formula & case & functional & remark & result \\
\hline
an N vacancy with added H near the interface of SiO2 on GaN(1-100) & 0.5 Å into the GaN from interface 1 & HISS & one site in one model; the defect moves or rebonds away from this site; includes a wider rearrangement of the stack; its depth differs with its charge; not checked against measurements & BE w.r.t. free H atom (positive = bound, midgap E$_{F}$ in GaN) 2.84 eV \\
N on C's site with added H near the interface of nitrided SiO2 on the polar faces of 4H-SiC & 6.4 Å from interface 1 into the 4H-SiC, Si-face (0001) 4H-SiC in contact with nitrided SiO$_{2}$ & r2SCAN meta-GGA & one site in one model; its depth differs with its charge; not checked against measurements & E$_{b}$(H) (free-atom reference, E$_{F}$ = E$_{V}$ of 4H-SiC, positive if bound) 0.92 eV \\
Si vacancy containing extra H near the interface of amorphous SiO$_{2}$ on amorphous InGaZnO$_{4}$ & 1.8 Å from interface 1 on the amorphous SiO$_{2}$ side & HSE06 hybrid DFT & one site in one model; the defect moves or rebonds away from this site; includes a wider rearrangement of the stack; an unsure charge correction; the passivant doesn't stay bonded at the defect; not checked against measurements & hydrogen binding energy (positive when bound, relative to the free atom) for a charge-conserving reaction at q = -3 5.83 eV \\
C on O's site with added H near the interface of amorphous HfO2 on amorphous InGa3Zn2O8 & 0.1 Å into the amorphous HfO2 from interface 1 & HISS & one site in one model; includes a wider rearrangement of the stack; its depth differs with its charge; the passivant doesn't stay bonded at the defect; not checked against measurements & hydrogen binding energy (positive when bound, relative to the free atom) for a charge-conserving reaction at q = +3 3.38 eV \\
an S vacancy with added H near the interface of h-BN on monolayer MoS2 & 1.5 Å into the monolayer MoS2 from interface 1 & HSE06+D3(BJ) & one site in one model; the defect moves or rebonds away from this site; includes a wider rearrangement of the stack; not checked against measurements & hydrogen binding energy (positive when bound, relative to the free atom) for a charge-conserving reaction at q = +1 3.49 eV; hydrogen binding energy (positive when bound, relative to the free atom) for a charge-conserving reaction at q = 0 2.81 eV; binding energy (positive if bound) relative to a free H atom, Fermi level at the VBM of monolayer MoS$_{2}$ 3.49 eV; passivation energy relative to a free H atom (positive for binding), mid-gap Fermi level of monolayer MoS$_{2}$ 2.81 eV \\
complex of hydrogen with silicon-site gold close to where Si$_{4}$O$_{5}$N$_{2}$ meets (001)-oriented Si & in the silicon, 3.4 Å away from interface 1 & r2SCAN meta-GGA & one site in one model; not checked against measurements & binding energy relative to an isolated H atom with the Fermi level at the Si conduction band minimum (positive = bound) 2.25 eV \\
Al on Ga's site with added H near the interface of amorphous Al2O3 on β-Ga2O3(-201) & site 0.5 Å deep in the β-Ga$_{2}$O$_{3}$ layer from interface 1 & HISS & one site in one model; not checked against measurements & binding energy (positive if bound) relative to a free H atom (Fermi level at the VBM of β-Ga2O3) 6.25 eV; binding energy (positive if bound) relative to a free H atom (Fermi level at mid-gap of β-Ga2O3) 3.57 eV; binding energy (positive if bound) relative to a free H atom (Fermi level at the CBM of β-Ga2O3) 0.89 eV \\
Ti on Ga's site with added H near the interface of amorphous HfO2 on amorphous InGaZnO4 & 2.9 Å into the amorphous InGaZnO4 from interface 1 & r2SCAN meta-GGA & one site in one model; not checked against measurements & H binding energy with E$_{F}$ at the valence band edge of a-InGaZnO$_{4}$ (free-atom reference, positive = bound) 4.30 eV; detachment energy of hydrogen as a free atom when the Fermi level lies at midgap of amorphous InGaZnO$_{4}$ 3.54 eV; energy gain on capture of a free H atom (positive if bound), Fermi level at the a-InGaZnO$_{4}$ conduction band minimum 2.79 eV \\